Computed values

Bis(2,4-dimethylpentadienyl)ruthenium adsorbed on methylated amorphous SiO2 (a model of SiOCH), with 2.8 Si-CH3 and 1.4 OH per nm² (1.45 nm² cell, gas at 10 Pa) was studied in transition-state theory on optB88-vdW//r²SCAN+rVV10 (remark: not checked against measurements; one patch of a glass that a learned potential made; the slab may have a lower form), where its log10 θ_eq of the intact molecule at 250 °C, neglecting reactions equals -4.1.